Task: estimate the r2SCAN result for orthorhombic CaSr3O4 [Imm2].
Answer: shear modulus 27 GPa and Young's modulus 73 GPa